## GaAlSb2 (Pca21), Sn substituting for Ga, 1 in 8
DFT-r2SCAN results
remark: doubtful: the cells may differ in a second way, such as a distortion that only some of them made, so their differences needn't come from the stated change
mean distance from the doped site to its 4 nearest neighbours: 2.919 Å

## La$_{6}$NbO$_{12}$ (R$\bar{3}$), Se at the O position ($\mathrm{Se_{O}}$) (next to 4 La), 8.33% Se doping
DFT-r2SCAN results
remark: doubtful: the result may have an error that comes from the set-up or the analysis
mean distance from the doped site to its 4 nearest neighbours: 2.927 Å

## LaCu2BiO2Se2 (P4mm), Cl substituting for Se (site 2 of 2), 1 in 8
DFT-r2SCAN results
mean distance from the doped site to its 4 nearest neighbours: 3.188 Å
change in volume per atom: 3.940 %

## alpha-quartz SiO$_{2}$, Au at the Si position ($\mathrm{Au_{Si}}$), 16.7% Au doping
DFT-r2SCAN results
mean distance from the doped site to its 4 nearest neighbours: 1.957 Å
change in volume per atom: 3.245 %

## ScO2 (C2/m), P substituting for O (next to 4 Sc), 1 in 16
DFT-HSE06 results
mean distance from the doped site to its 4 nearest neighbours: 2.408 Å
change in volume per atom: 7.093 %

## KAgF4 (I4/mcm), Hg substituting for Ag, 1 in 4
DFT-HSE06 results
remark: doubtful: two programs disagree under PBEsol
mean distance from the doped site to its 4 nearest neighbours: 2.026 Å

## CuBC$_{4}$N$_{4}$ (P$\bar{4}$3m), Ir at the Cu position ($\mathrm{Ir_{Cu}}$), substitution level 1/4
DFT-r2SCAN results
mean distance from the doped site to its 4 nearest neighbours: 1.935 Å
change in volume per atom: -3.645 %

## In$_{4}$N$_{2}$PSb (Amm2), Ru at the Sb position ($\mathrm{Ru_{Sb}}$), substitution level 1/4
DFT-r2SCAN results
mean distance from the doped site to its 4 nearest neighbours: 2.603 Å
change in volume per atom: -3.647 %

## Cd$_{5}$ZnS$_{6}$ (Pm), In at the Cd position ($\mathrm{In_{Cd}}$) (site 1 of 5), substitution level 1/20
DFT-r2SCAN results
remark: doubtful: the k-mesh, or the interpolation on it, may be too coarse
mean distance from the doped site to its 4 nearest neighbours: 2.599 Å

## eulytite-type Bi$_{4}$Ge$_{3}$O$_{12}$, Pd at the Ge position ($\mathrm{Pd_{Ge}}$), substitution level 1/6
DFT-r2SCAN results
mean distance from the doped site to its 4 nearest neighbours: 1.936 Å
change in volume per atom: -0.346 %

## 21R-SiC, Na at the Si position ($\mathrm{Na_{Si}}$) (site 6 of 7), 14.3% Na doping
DFT-r2SCAN results
remark: doubtful: the cells may differ in a second way, such as a distortion that only some of them made, so their differences needn't come from the stated change
mean distance from the doped site to its 4 nearest neighbours: 2.482 Å
change in volume per atom: 9.300 %

## Sn6SiO8 (F-43m), V substituting for Si, 1 in 4
DFT-r2SCAN results
remark: doubtful: a missing or small moment may come from starting with too little spin, or none
mean distance from the doped site to its 4 nearest neighbours: 1.744 Å